Simulation summary

OFR2 gives B20 NiSi in P213 a density of electronic states g(E) within roughly 0.4 eV on either side of the Fermi level of 0.347 states/eV per atom.
PBEsol predicts that MoFr2OCl5 in I4mm has a directionally averaged hole effective mass (harmonic mean) of 2.877 m0, an isotropic shear modulus μ (Hill approximation) of 5.54 GPa, an E_VRH of 14.17 GPa, a single-crystal elastic constant C11 of 16.70 GPa, a single-crystal elastic constant C12 of 5.62 GPa and a single-crystal elastic constant C13 of 8.52 GPa.